DFT results

When CdHgZn2S4 (Aem2) is calculated with HSE06, the computed E_gap is 2.09 eV. When Hf4InC3 (P63/mmc) is calculated with TPSS, the volume is 15.0 Å3/atom.